Computed values

- zinc-blende aluminum antimonide, C_Al defect, charge +1: r2SCAN meta-GGA on-site IFC of C (isotropic) 9.1 eV/Å²
- gaseous SnH2(PH3), name: dihydrido(phosphine)tin: PBE0-D3(BJ)//ωB97X-D3(BJ) (remark: not checked against measurements) first vertical ionization energy 7.94 eV, AIE 7.42 eV, EA (adiabatic, anion made up of loosely associated fragments) 0.66 eV, vertical detachment energy of the anion (weakly bound fragments) 1.35 eV
- tungsten substituting for gallium together with added hydrogen near the amorphous HfO₂/amorphous InGa₃Zn₂O₈ interface, 1.5 Å into the amorphous InGa3Zn2O8 from interface 1: r2SCAN meta-GGA (remark: one site in one model; this method missed its lab check) O-H bond length, charge state +4 0.979 Å, harmonic O–H stretching wavenumber in charge state +4 3441 cm^-1, anharmonically corrected O-H stretching frequency, q = +4 3164 cm^-1, harmonic ν̃(O–D) for defect charge +4 2505 cm^-1, anharmonic O-D stretch wavenumber at charge state +4 2359 cm^-1
- W(NtBu)2(NMe2)2 adsorbed on fluorinated α-Al2O3(0001), with 15.3 bridging F per nm², coverage 0.73 per nm², intact: r2SCAN+rVV10 minimum non-bonding separation of adsorbate H from surface F 2.54 Å
- bare platinum(111), reaction Ru(dmbd)(CO)3 → Ru(dmbd)(CO)2* + CO* (Ru(dmbd)(CO)3 = tricarbonyl(2,3-dimethylbutadiene)ruthenium), 1.07 nm² cell: RPBE//r2SCAN+rVV10 (remark: r2SCAN+rVV10 missed its lab check on barriers; its electronic state is in doubt; the adsorbed molecule has a nearly broken bond) energy barrier with respect to the adsorbed state 0.16 eV
- amorphous MgSiO₃ network, reaction Si-O + H2O → Si-OH + H-O of one molecule with one Si-O bond, at one 1.61 Å bond picked as typical, with the attacked Si bonded to 4 O, and the leaving O to 1 Si and 3 Mg at angles of 82°, 99° and 113° to the bond: transition-state theory on r2SCAN+rVV10 (remark: not checked against measurements; a learned potential made the glass; other bonds change too; includes the molecule's move from another atom, where it may react more easily; the attacked bond doesn't fully break; no tunnelling or back reaction) log10 of the pre-exponential factor in s⁻¹ at 25 °C, including the zero-point contribution 14.2, log10 of the pre-exponential factor in s⁻¹ at 400 °C, including the zero-point contribution 13.6, log10 of the pre-exponential factor in s⁻¹ at 900 °C, including the zero-point contribution 13.4
- reaction SiCl₂Br(g) + e⁻ → SiClBr⁺(g) + Cl⁻(g) + e⁻: r2SCAN-D4//ωB97X-D3(BJ) (remark: not checked against measurements) 0 K thermochemical limit for the reaction 8.72 eV
- non-bridging O bonded to one Hf near the a-HfO₂/1L WS₂ interface, 2.0 Å into the amorphous HfO2 from interface 1: HSE06+D3(BJ) (remark: one site in one model) total spin moment in charge state -1 0.00 μ_B, minimum bond length at the O atom (O–Hf bond), charge state -1 1.886 Å, IAO-based partial atomic charge on O at total charge -1 -0.73 e
- amorphous In-Ga-Zn-O (In:Ga:Zn = 1:2:1), In atom (with a share of the trapped electrons; neighbours O at 2.06, 2.07, 2.26 and 2.32 Å; nearest metal In at 2.92 Å; 5.35 Å from the defect) at interstitial H (charge -1; as a hydroxyl; nearest metals In at 2.5 Å, In at 2.6 Å, In at 2.6 Å, Ga at 2.9 Å and In at 3.0 Å): r2SCAN meta-GGA (remark: a learned potential made the glass; it may ionize in a larger cell; metals trap two of the electrons, and in HSE06 such forms are almost never as stable as charge +1; includes a lasting rearrangement of the glass) change in s-orbital occupation in the atomic sphere relative to the same atom in the defect-free structure 0.11
- Ti(OiPr)4 adsorbed on β-Si3N4(0001) with 6.0 F and 6.0 NH per nm², coverage 0.67 per nm², intact: HSE06-D3//r2SCAN+rVV10 (remark: not checked against measurements) adsorption energy (negative if bound) -1.12 eV
- (1̄11)-oriented monoclinic HfO₂ after surface hydroxylation (2.3 × 10¹⁴ terminal and 2.3 × 10¹⁴ bridging OH groups/cm²), surface O atom (bonded to 2 H and Hf; donating an H bond to O; 0.2 Å above the adsorbate-free surface's top heavy atom) beside intact adsorbed Mo(CO)6, coverage 0.76 per nm²: PBEsol ΔSCF on r2SCAN+rVV10 geometries (remark: its lab check passed, but had no case like this; a bond of the surface opens) BE(O 1s) relative to E_vac of the surface prior to adsorption (single-line experimental calibration) 539.38 eV, O 1s core-level shift with respect to the substrate line 4.03 eV
- gaseous CrOF⁺, triplet, cation of: fluorooxochromium: ωB97X-D3(BJ) Cr–O interatomic distance 1.500 Å, Cr–F interatomic distance 1.694 Å, bond angle ∠(F–Cr–O) 132 degrees